Al3As2Sb (Cm), neutral As vacancy defect, 30-atom cell, from the pure elements; LAK (remark: doubtful: it includes the strain energy of another functional's geometry); defect formation energy 4.8 eV
ordered MoSe0.25S1.75 (Cm), neutral S vacancy defect (site 4 of 7), 24-atom cell, from the pure elements; PBE+D3(BJ); defect formation energy 3.4 eV
VTaC2 (P4/mmm), neutral C vacancy defect (next to 4 Ta and 2 V), 32-atom cell, from the pure elements; PET-MAD-S 1.6 (machine-learned potential); defect formation energy 0.7 eV
Na2LiF3 (P-3m1), neutral Na vacancy, 24-atom cell, from the pure elements; SCAN (remark: doubtful: it includes the strain energy of another functional's geometry); defect formation energy 6.8 eV
ordered Ge0.125Si0.875 (R3), neutral antisite Ge on the Si sublattice (site 2 of 3), 32-atom cell, Si-rich; PET-OMAD-S (machine-learned potential); defect formation energy -0.9 eV
GeSiCSn (P3m1), neutral antisite Ge on the Sn sublattice, 36-atom cell, from the pure elements; r²SCAN+rVV10 (remark: doubtful: it includes the strain energy of another functional's geometry); defect formation energy 0.4 eV
luzonite-type In0.25Ga0.75As, neutral As interstitial, 32-atom cell, from the pure elements; PET-OMat-S (machine-learned potential); defect formation energy 2.6 eV
MgZn2S3 (P3m1), neutral S interstitial, 24-atom cell, from the pure elements; r²SCAN+D3(BJ) (remark: doubtful: it includes the strain energy of another functional's geometry); defect formation energy 1.8 eV